Simulation summary

At the HSE06 level, a magnesium vacancy paired with substitutional lithium on the magnesium site in MgO (charge -1, spin 1, about C2v symmetry, nucleus: Mg with 6 O at 2.03 to 2.15 Å, 2.1 Å from the atom with the most spin, mean of 2 alike) shows a quadrupole coupling eQVzz/h of ²⁵Mg of -2.41 MHz, a field-gradient asymmetry η of 0.43, a net spin on the atom (in its Voronoi cell) of -0.005 electrons, a net s spin on the atom (in its PAW sphere) of -0.001 electrons, a net p spin on the atom (in its PAW sphere) of -0.002 electrons and a net d spin on the atom (in its PAW sphere) of -0.001 electrons.
According to HSE06, hydrogen at an interstitial site paired with substitutional magnesium on the aluminum site in theta-Al₂O₃ (charge +1, spin 1/2, on the Al site with 6 O at a mean 1.93 Å, about C1 symmetry, nucleus: Mg with 6 O at 1.94 to 2.17 Å, part of the defect, 2.11 Å from the atom with the most spin) (remark: HSE06, which gave the structure, may spread the hole too far) has a quadrupole coupling eQVzz/h of ²⁵Mg of -11.1 MHz, a field-gradient asymmetry η of 0.63, a net spin on the atom (in its Voronoi cell) of -0.004 electrons, a net s spin on the atom (in its PAW sphere) of -0.001 electrons and a net p spin on the atom (in its PAW sphere) of -0.001 electrons.
According to DD-PBE0 on HSE06 geometries, substitutional titanium on the silicon site paired with substitutional magnesium on the silicon site in 4H-CSi (4H polytype, charge 0, spin 1, on the quasi-cubic site of Si and the quasi-cubic site of Si, about C1 symmetry, nucleus: Mg with 4 C at 2.04 to 2.14 Å, part of the defect, 2.14 Å from the atom with the most spin) (remark: the ground state is unsure) has a quadrupole coupling eQVzz/h of ²⁵Mg of -13.1 MHz and a net spin on the atom (in its Voronoi cell) of 0.097 electrons.
At the PBEsol on HSE06 geometries level, F on O's site next to Mg on Hf's site in HfZrO4 (Pc) (polar orthorhombic phase, Hf and Zr in alternate (001) planes, charge 0, spin 1/2, on the O site with 1 Hf and 2 Zr at a mean 2.11 Å, about C1 symmetry, nucleus: Mg with 6 O at 2.09 to 2.34 Å and 1 F at 2.28 Å, part of the defect, 2.1 Å from the atom with the most spin) (remark: this charge is never the stable one) shows a quadrupole coupling eQVzz/h of ²⁵Mg of 8.52 MHz and a net spin on the atom (in its Voronoi cell) of -0.004 electrons.
According to DD-PBE0 on HSE06 geometries, a sulfur substitutional paired with a magnesium substitutional in cubic diamond (C) (charge +1, spin 1/2, about C3v symmetry, nucleus: Mg with 9 C at 1.82 to 2.24 Å and 1 S at 2.16 Å, part of the defect, 1.82 Å from the atom with the most spin) has a quadrupole coupling eQVzz/h of ²⁵Mg of 24.4 MHz and a net spin on the atom (in its Voronoi cell) of 0.055 electrons.
According to r2SCAN on HSE06 geometries, magnesium at an interstitial site in Si (charge +1, spin 1/2, about Td symmetry, nucleus: Mg with 10 Si at 2.50 to 2.78 Å, part of the defect and with the most spin) (remark: probably depends on the cell's size; sensitive to the k-mesh) has a quadrupole coupling eQVzz/h of ²⁵Mg of 0.00 MHz and a net spin on the atom (in its Voronoi cell) of 0.097 electrons.
At the HSE06 level, substitutional scandium on the aluminum site paired with substitutional magnesium on the aluminum site in AlN (charge 0, spin 1/2, about Cs symmetry, nucleus: Mg with 4 N at 1.99 to 2.21 Å, part of the defect, 2.21 Å from the atom with the most spin) shows a quadrupole coupling eQVzz/h of ²⁵Mg of 21.1 MHz, a field-gradient asymmetry η of 0.06, a net spin on the atom (in its Voronoi cell) of 0.021 electrons, a net s spin on the atom (in its PAW sphere) of -0.004 electrons, a net p spin on the atom (in its PAW sphere) of 0.006 electrons and a net d spin on the atom (in its PAW sphere) of 0.005 electrons.
At the DD-PBE0 on HSE06 geometries level, fluorine at an interstitial site paired with substitutional magnesium on the gallium site in GaN (charge -1, spin 1/2, about Cs symmetry, nucleus: Mg with 1 F at 1.85 Å and 3 N at 2.00 to 2.04 Å, part of the defect, 2.88 Å from the atom with the most spin) shows a quadrupole coupling eQVzz/h of ²⁵Mg of 23.1 MHz and a net spin on the atom (in its Voronoi cell) of 0.002 electrons.
According to PBEsol on HSE06 geometries, copper at an interstitial site paired with substitutional magnesium on the hafnium site in monoclinic HfO₂ (charge 0, spin 1/2, about C1 symmetry, nucleus: Mg with 6 O at 2.01 to 2.33 Å and 1 Cu at 2.46 Å, part of the defect, 2.46 Å from the atom with the most spin) has a quadrupole coupling eQVzz/h of ²⁵Mg of 4.54 MHz and a net spin on the atom (in its Voronoi cell) of -0.002 electrons.
At the DD-PBE0 on HSE06 geometries level, Mg on In's site next to Si on In's site in bixbyite In2O3 (Ia-3) (charge +1, spin 1/2, on the In site with 6 O at a mean 2.18 Å and the In site with 6 O at a mean 2.19 Å, about C1 symmetry, nucleus: Mg with 5 O at 2.06 to 2.15 Å, part of the defect, 2.13 Å from the atom with the most spin) (remark: a lower, rearranged state exists) shows a quadrupole coupling eQVzz/h of ²⁵Mg of 7.98 MHz and a net spin on the atom (in its Voronoi cell) of -0.004 electrons.